First-principles data

According to PW91, orthorhombic WMoO₄ in Cmmm has a density of states at the Fermi level of 0.301 states/eV per atom.
According to DFT (PBEsol), a free-standing 2D crystal of HfTaSe₂Te₂ (remark: doubtful) has a work function of 4.40 eV.
At the MACE-MPA-0 (machine-learned potential) level, CaPtCdSn in Amm2 (+3% biaxial strain in the (010) plane) shows a volume of 23.4 Å³ per atom.
According to DFT (PBE), In3Al2BN6 in P31m (+1% uniaxial strain along [0001], other dimensions held) has a mean distance to the nearest neighbour of 1.837 Å, a shortest distance from Al to its first shell of neighbours of 1.857 Å and a longest distance from Al to its first shell of neighbours of 2.060 Å.
At the MACE-MPA-0 (machine-learned potential) level, hexagonal YCo₃AlSi in P6/mmm shows a bulk modulus of 139 GPa.
According to DFT (PBE), Hg2STe in P-4m2 (+0.5% biaxial strain in the (001) plane) has a volume of 31.9 Å³ per atom.
At the PET-OMat-S (machine-learned potential) level, SnGe6SeTe6 in Cm shows a shear modulus (Hill average) of 18.31 GPa, a Young's modulus (Hill average) of 45.67 GPa, a Poisson's ratio (Hill average) of 0.247, a longitudinal speed of sound in a polycrystal of 3.062 km/s, a transverse speed of sound in a polycrystal of 1.774 km/s and an elastic Debye temperature of 191.8 K.
At the MACE-MPA-0 (machine-learned potential) level, trigonal AlGaP₂ in P3m1 shows a shear modulus (Hill average) of 43.67 GPa, a Young's modulus (Hill average) of 112.3 GPa, an elastic constant C11 of 147.2 GPa, an elastic constant C12 of 64.49 GPa, an elastic constant C13 of 44.57 GPa and an elastic constant C33 of 186.1 GPa.